Formula & Symmetry & Theory & Remark & Result \\
\hline
Ca4RuN4 & P-1 & r2SCAN50 & - & calculated minimum direct band gap 3.944 eV \\
ordered In0.2Ga0.4Al0.4P & I-4m2, No. 119 & GGA-PBEsol & doubtful & ε(0) 12.2 \\